DFT results

We ran r2SCAN+rVV10 on bis(ethylcyclopentadienyl)ruthenium adsorbed on a full inhibitor layer of thiophene (bound by thiophene → C4H3S* + ½ H2; 3.9 per nm²) on clean TiN(100) (surface cell area 1.78 nm²) and found that its minimum H(molecule)–C(inhibitor) distance is 2.59 Å, its height of the precursor's Ru relative to the undisturbed layer's topmost non-H atom is 2.1 Å and its net Bader charge of the adsorbed molecule is -0.03 e.